Simulation summary

Calculations on Fe2Pt2NiAuCu2 (P-4m2) (2 + 2 superlattice) with PBEsol+SOC yield a density of states N(E) averaged over approximately E_F ± 0.4 eV of 0.692 states/eV per atom, a highest spin moment of any atom of 3.092 μ_B and a maximum absolute m_orb over all atomic sites of 0.077 μ_B.